Computed values

When a (11-20) slab of Ba2SnTe3 (barium tin telluride) (P-3m1, #164) (4.8 Å thick film) is calculated with PBEsol, the electron affinity χ is 2.3 eV.

When neutral antisite titanium on the vanadium sublattice in Ti5VAlC3 (titanium vanadium aluminum carbide) (R3m, #160) (vs. pure elements, 40 atoms/cell) is calculated with MACE-MPA-0 (machine-learned potential), the ΔE_f is -1.1 eV.

When fluorine substituting for boron in La3Rh9B2Sb (P-3m1, #164) (on 1 of 4 sublattice sites) is calculated with HSE06, the density of states within about 0.4 eV of the Fermi energy is 0.479 states/eV per atom.

When the (11-20) intermetallic FePt2Ni2 surface (R3m, #160) (8.0 Å thick film) is calculated with r2SCAN, the mean nearest-neighbour (NN) spacing is 2.492 Å, the slab thickness between the outermost nuclei is 6.690 Å and the smallest interatomic separation is 2.334 Å.

When the (100) surface of BeZnS2 (Pna21) (15.5 Å film) is calculated with SCAN+rVV10, the electron affinity χ is 2.9 eV.

We ran LDA on a (001) film of Fe3Co4 (about 10 Å thick ({100} on the underlying cubic axes), with Mn for the outermost Co) and found that its net spin moment is 2.6 μB per atom.

When the (100) D022 VPd3 surface (I4/mmm, #139) (7.6 Å thick film) is calculated with PBEsol (remark: not the ground state), the surface energy is 2.2 J m-2.

We ran r²SCAN+D3(BJ) on HfTaSe2Te2 (P2/m) and found that its cell volume per atom is 26 Å^3/atom.

When ruthenium substituting for strontium in Sr2SnO4 (strontium tin oxide) (P42/ncm, #138) (on 1 of 8 sublattice sites) is calculated with PBEsol, the lattice parameter along the a axis is 5.745 Å, the c-axis lattice parameter is 12.37 Å, the average distance from the dopant site to its 7 nearest neighbors is 2.576 Å and the relative change in mean atomic volume is -1.355 %.

We ran SevenNet-0 (machine-learned potential) on AuAg4In (Cmmm) and found that its Hill-averaged shear modulus G_H is 10.88 GPa, its Young's modulus (Voigt–Reuss–Hill average) is 31.42 GPa, its Poisson's ratio (Hill) is 0.444, its polycrystalline P-wave velocity is 3.128 km s⁻¹, its transverse acoustic velocity v_T in polycrystalline form is 0.994 km s⁻¹ and its Debye temperature derived from elastic moduli is 127.0 K.

When Ca substituting for Mg in orthorhombic MgSiN2 (Pna21) (1 in 8) is calculated with HSE06, the lattice parameter along the a axis is 5.282 Å, the cell length b is 6.539 Å, the c-axis lattice parameter is 5.012 Å, the average distance from the dopant site to its 4 nearest neighbors is 2.283 Å and the relative change in mean atomic volume is 2.349 %.

We ran r2SCAN on the (110) intermetallic Nb3Ru4Al surface (P4/mmm, #123) (8.7 Å thick film) (remark: doubtful) and found that its density of states within about 0.2 eV of the Fermi energy is 0.514 states/eV per atom.